First-principles data

PdNi3Ge2Si2 (Pm) was studied in PBE, where its formation energy equals -0.39 eV/atom.
GeSnO4 (P21/c, #14) was studied in rigid-ion Morse (force field), where its volume equals 10.6 Å³/atom.